gaseous Pt(OAc), name: (acetato)platinum
functional: ωB97M-V//ωB97X-D3(BJ)
remark: not checked against measurements; spin-contaminated
vertical ionization energy: 8.55 eV

gaseous SeF6, name: selenium hexafluoride
functional: CCSD(T)//ωB97X-D3(BJ)
remark: not checked against measurements; a large triples correction
vertical ionization energy: 15.94 eV

gaseous SiF(NH3), name: amminefluorosilicon
functional: CCSD(T)//ωB97X-D3(BJ)
remark: not checked against measurements
vertical ionization energy: 6.06 eV
adiabatic ionization energy: 5.92 eV
adiabatic electron affinity (the anion is in loosely held pieces): 0.33 eV
anion vertical detachment energy (the anion is in loosely held pieces): 1.18 eV

gaseous In(NMe2), name: (dimethylamido)indium
functional: B2GP-PLYP-D3(BJ)//ωB97X-D3(BJ)
remark: not checked against measurements
vertical ionization energy: 7.40 eV
adiabatic ionization energy: 6.87 eV
vertical electron affinity: 0.02 eV

gaseous SiMe2Ph, name: dimethyl(phenyl)silicon
functional: PBE0-D3(BJ)//ωB97X-D3(BJ)
remark: not checked against measurements
vertical ionization energy: 6.84 eV
adiabatic ionization energy: 5.92 eV
vertical electron affinity: 0.58 eV
adiabatic electron affinity: 1.02 eV
anion vertical detachment energy: 1.55 eV

gaseous C2HF5, name: pentafluoroethane
functional: CCSD(T)//ωB97X-D3(BJ)
vertical ionization energy: 13.73 eV
adiabatic ionization energy: 12.18 eV

gaseous V(O)H, name: hydridooxovanadium
functional: B2GP-PLYP-D3(BJ)//ωB97X-D3(BJ)
remark: not checked against measurements; spin-contaminated
vertical ionization energy: 8.99 eV

gaseous CoOCl2, name: dichlorooxocobalt
functional: PBE0-D3(BJ)//ωB97X-D3(BJ)
remark: not checked against measurements
vertical ionization energy: 11.33 eV
adiabatic ionization energy (the cation is rearranged): 10.57 eV
vertical electron affinity: 3.75 eV
anion vertical detachment energy: 4.81 eV

gaseous BCl(AsH3), name: (arsine)chloroboron
functional: ωB97M-V//ωB97X-D3(BJ)
remark: not checked against measurements; the neutral has a lower form
vertical ionization energy: 9.21 eV
adiabatic ionization energy: 7.39 eV
adiabatic electron affinity (the anion is rearranged): 3.03 eV

gaseous W(CO)3(NH3), name: amminetricarbonyltungsten
functional: B2GP-PLYP-D3(BJ)//ωB97X-D3(BJ)
remark: not checked against measurements
vertical ionization energy: 7.49 eV
adiabatic ionization energy: 7.38 eV
vertical electron affinity: 0.85 eV
adiabatic electron affinity: 1.05 eV
anion vertical detachment energy: 1.17 eV

gaseous GeH3(OiPr), name: isopropoxygermane
functional: CCSD(T)//ωB97X-D3(BJ)
remark: not checked against measurements
vertical ionization energy: 9.94 eV
adiabatic ionization energy: 9.40 eV

gaseous SeHPh, name: hydrido(phenyl)selenium
functional: B2GP-PLYP-D3(BJ)//ωB97X-D3(BJ)
remark: not checked against measurements
vertical ionization energy: 8.16 eV
adiabatic ionization energy: 8.11 eV

gaseous Zr(NMe2)2(OH), name: bis(dimethylamido)(hydroxo)zirconium
functional: ωB97M-V//ωB97X-D3(BJ)
remark: not checked against measurements
vertical ionization energy: 5.59 eV
adiabatic ionization energy: 5.49 eV
vertical electron affinity: 0.00 eV
adiabatic electron affinity: 0.15 eV
anion vertical detachment energy: 0.36 eV

gaseous Si(NMe2)2(NEtMe), name: bis(dimethylamido)(ethylmethylamido)silicon
functional: PBE0-D3(BJ)//ωB97X-D3(BJ)
remark: not checked against measurements
vertical ionization energy: 6.14 eV
adiabatic ionization energy: 4.93 eV
vertical electron affinity: -0.01 eV
adiabatic electron affinity: 0.92 eV
anion vertical detachment energy: 1.66 eV

gaseous Ti(NEt2), name: (diethylamido)titanium
functional: B2GP-PLYP-D3(BJ)//ωB97X-D3(BJ)
remark: not checked against measurements; a ground state's spin is unsure; an electronic state is unsure; not a one-electron transition, so may not be a spectrum's first strong band
vertical ionization energy: 5.67 eV

gaseous SnEt3Cl, name: chlorotriethyltin
functional: B2GP-PLYP-D3(BJ)//ωB97X-D3(BJ)
remark: not checked against measurements
vertical ionization energy: 9.21 eV
adiabatic ionization energy: 8.40 eV
adiabatic electron affinity: 0.13 eV
anion vertical detachment energy: 1.81 eV